First-principles data

Calculations on CsCuZrBr₆ (C2, #5) with r2SCAN+rVV10 yield a m*_DOS (electrons) of 5.8 m0, an effective density of states in the conduction band at 300 K of 3.5e+20 cm⁻³, an energy separation between the two lowest conduction bands of 0.04 eV, an effective hole mass of 8.2 m0, an effective hole mass for density of states calculations of 9.9 m0 and a NV (300 K) of 7.8e+20 cm⁻³.
With r2SCAN, we obtain for cesium neodymium tetraphosphate (CsNdP₄O₁₂) (P2₁, #4) a m*_DOS (electrons) of 0.56 m0, an effective density of states in the conduction band at 300 K of 1.1e+19 cm⁻³, an energy separation between the two lowest conduction bands of 0.65 eV, an effective hole mass of 19 m0, an effective hole mass for density of states calculations of 22 m0 and a NV (300 K) of 2.6e+21 cm⁻³.